First-principles data

monoclinic Y2Sc6Hf3S9 (yttrium scandium hafnium sulfide) (Cm, #8) by r2SCAN meta-GGA -> formation energy -1.77 eV per atom
tetragonal Pt6SnTe (platinum tin telluride) (I4mm, #107) by r2SCAN meta-GGA -> formation energy -0.21 eV per atom
rhombohedral LiBaLaWO6 (R3, #146) by r2SCAN meta-GGA -> formation energy -2.97 eV per atom
CaPbSiO5 (C2/c) by r2SCAN meta-GGA -> formation energy -2.38 eV per atom
monoclinic Hf2Ta4Rh5Ir2Sb7 (C2, #5) by r2SCAN meta-GGA -> formation energy -0.71 eV per atom
alpha-LiAlO2 (R-3m) by DFT (PBEsol) -> formation energy -2.79 eV per atom; vs lab value: LiAlO2 (γ, P41212): formation enthalpy -1188.7 kJ/mol (298.15 K, solution calorimetry)
monoclinic Li3Zr2Ir4Te12 (lithium zirconium iridium telluride) (Pm, #6) by r²SCAN+rVV10 -> formation energy -0.68 eV per atom
EuAg15BeAl7B8O32 (P1) by r2SCAN meta-GGA -> formation energy -1.91 eV per atom
trigonal Hf6CN2 (P-31m, #162) by r2SCAN meta-GGA -> formation energy -1.16 eV per atom
trigonal Ge5O(AsO4)6 (P-31c, #163) by r²SCAN+rVV10 -> formation energy -1.48 eV per atom
monoclinic RuIrSbTeS2 (P21, #4) by r²SCAN+rVV10 -> formation energy -0.53 eV per atom
triclinic Ni3OsAs4Se4 (P1, #1) by OFR2 -> formation energy -0.32 eV per atom